{"compound": "m-hafnium dioxide", "system": "substitutional fluorine impurity at the oxygen site adjacent to a vacancy on the oxygen sublattice (FO–VO), at O sites with 4 Hf neighbors (average 2.20 Å) and 3 Hf neighbors (average 2.08 Å), spin moment 1 μB in the 0 charge state and 0 μB in the -1 charge state", "method": "HISS", "remark": "the host also self-traps holes; such values missed their lab check", "classical (Franck-Condon) emission energy for radiative hole capture at charge -1 [eV]": 5.35}